Computed values

* Nb2TaCN2 (P-6m2, #187): PET-OMAD-S (machine-learned potential) elastic constant C44 154.9 GPa, Poisson's ratio (Voigt–Reuss–Hill average) 0.251, vL (polycrystal) 7.093 km s⁻¹, isotropic aggregate VS 4.089 km s⁻¹, Debye temperature ΘD from the average sound velocity 610.2 K
* TaNbWC3 (I4mm): PET-OMat-S (machine-learned potential) Hill-averaged shear modulus GH 169.2 GPa, VRH Young's modulus 429.4 GPa, elastic constant C11 544.6 GPa, elastic constant C12 256.1 GPa, elastic constant C13 155.1 GPa, elastic constant C33 565.8 GPa